DFT results

At the HSE06-D3(BJ)//r²SCAN+rVV10 level, the reaction O-H* + MoO2Cl2 → O-MoO2Cl* + HCl at a full inhibitor layer of hexamethyldisilazane (bound by SiMe3(NHSiMe3) + H* → SiC3H9* + SiC3H11N; 2.8 per nm²) on amorphous SiO2 with 4.1 OH/nm² (supercell area of 1.45 nm²) (remark: not checked against measurements; one patch of a glass that a learned potential made; the slab has a lower form) shows an apparent activation energy relative to the separated reactants of 0.70 eV, a reaction barrier from the adsorbed state of 1.24 eV, a ΔE_r for forming the adsorbed products from the non-interacting reactants of 0.00 eV and a reaction energy to the fully separated products, referenced to the separated reactants of 0.20 eV.